Simulation summary

Within r2SCAN+rVV10, the etch step F2(g) → F (on a further Si and a further Si) + F (on the site's own Si), with the surface's Si-Si parted (the first reaction of F2 near the Si-Ge dimer bond of (*Ge)2(*GeH)SiH; Ge in place of three of the site's Si neighbours) on silicon (100)-(2×1) with a single hydrogen on each dimer atom (1.18 nm² cell) is found to have a zero-point vibrational energy correction to the reaction energy, separated reactants to product of 0.05 eV.
The reaction PH3(g) → PH2* + H* (dissociative adsorption) at neighbouring atoms of two dimers in one row (bare Ge and bare Ge) on clean Si(001)-2×1 (2.36 nm² cell) was studied in r2SCAN+rVV10 (remark: the path was followed in a higher electronic state), where its zero-point vibrational energy (ZPVE) correction to the reaction energy of the product relative to the separated reactants equals 0.05 eV.